First-principles data

At the DFT-PBEsol level, bcc Fe(111) surface (Im3̄m, no. 229) (10.5 Å thick film) shows a D(E) averaged from about 0.2 eV below to about 0.2 eV above E_F of 1.168 states/eV per atom, a spin polarisation of the electronic states near the Fermi level of 21.80 % and a maximum site-projected spin moment of 2.736 Bohr magnetons. According to DFT-PBE, Ti₃O₂(101̄1) surface (R3̄c, no. 167) (8.4 Å thick film) has a D(E) averaged from about 0.2 eV below to about 0.2 eV above E_F of 0.632 states/eV per atom. At the DFT-PBE level, HfZr₂Ni₃Al₃(010) surface (Amm2, no. 38) (5.9 Å thick film) shows a D(E) averaged from about 0.2 eV below to about 0.2 eV above E_F of 1.000 states/eV per atom. At the DFT-PBE level, MnCuInAl(110) surface (P4mm, no. 99) (8.4 Å thick film) shows a D(E) averaged from about 0.2 eV below to about 0.2 eV above E_F of 0.519 states/eV per atom and a maximum site-projected spin moment of 3.367 Bohr magnetons. At the LDA (VWN) level, the (111) surface of LaBi3 (Pm-3m) (5.8 Å film) shows a D(E) averaged from about 0.2 eV below to about 0.2 eV above E_F of 0.908 states/eV per atom. According to DFT-PBEsol, a (110) slab of TiFeSb (thickness ~8 Å, Mn replacing the outermost Ti atoms) (remark: doubtful) has a D(E) averaged from about 0.2 eV below to about 0.2 eV above E_F of 0.840 states/eV per atom, a spin polarisation of the electronic states near the Fermi level of -1.57 % and a maximum site-projected spin moment of 3.115 Bohr magnetons. According to DFT (LDA), a (100) slab of Ag₃Sn (thickness ~7 Å, Ni replacing the outermost Ag atoms) (remark: doubtful) has a D(E) averaged from about 0.2 eV below to about 0.2 eV above E_F of 0.728 states/eV per atom. At the DFT-r2SCAN level, FeCoB (Ima2, no. 46) shows a D(E) averaged from about 0.2 eV below to about 0.2 eV above E_F of 0.485 states/eV per atom, a spin polarisation of the electronic states near the Fermi level of -55.74 % and a maximum site-projected spin moment of 2.497 Bohr magnetons. According to DFT-PBE, B33 ZrNi(001) surface (8.1 Å thick film) has a D(E) averaged from about 0.2 eV below to about 0.2 eV above E_F of 0.982 states/eV per atom. According to DFT-PBEsol, α-TiO(100) surface (7.9 Å thick film) has a D(E) averaged from about 0.2 eV below to about 0.2 eV above E_F of 0.696 states/eV per atom. At the PBE+D3(BJ) level, VOCl (Pmmn, no. 59) shows a D(E) averaged from about 0.2 eV below to about 0.2 eV above E_F of 0.742 states/eV per atom, a spin polarisation of the electronic states near the Fermi level of 100 % and a maximum site-projected spin moment of 1.492 Bohr magnetons. In experiments on it, the ordered moment is 1.48 μB (orthorhombic, for V, 4 K). According to DFT-PBE, the (001) surface of Pt2Ni3 (C2/m) (4.2 Å film) has a D(E) averaged from about 0.2 eV below to about 0.2 eV above E_F of 1.720 states/eV per atom, a spin polarisation of the electronic states near the Fermi level of -71.47 % and a maximum site-projected spin moment of 0.944 Bohr magnetons.